hafnium disilicide (space group Cmcm) (C49 structure, axes c < a < b, in tension along [001], other stresses relaxed) was studied in r2SCAN meta-GGA (remark: not checked against measurements; approximate; only a few wavevectors were tested), where its σ<sub>true</sub> at first loss of stability (by phonon softening) equals 18.3 GPa and its tensile ε<sub>eng</sub> at instability onset equals 10.7 %.